Computed values

formula	symmetry	functional	remark	result
C4H3BrClN3	P21/c, monoclinic	r²SCAN+rVV10	-	electron mass (at 5° from the normal to the bc plane) 1.4 m_e; electron mass (along b) 20 m_e; electron mass (at 5° from c) 25 m_e
C12H14N2O4Zn	P-1, triclinic	r²SCAN+rVV10	-	volume 9 Å³ per atom
Co3Ni2Pt4	C2/m	DFT (r2SCAN)	-	energy of formation -0.1 eV per atom
Al2 P1 Zr6	P-62m, hexagonal	DFT (r2SCAN)	metallic, and in good metals electrons carry most of the heat	electronic thermal conductivity by Wiedemann Franz at 300 K 12 W/(m K); bulk over shear modulus 1.99; longitudinal sound speed 5.91 km/s; transverse sound speed 3.24 km/s; mean sound speed 3.61 km/s; Debye temperature 393 K; minimum lattice thermal conductivity 0.92 W/(m K)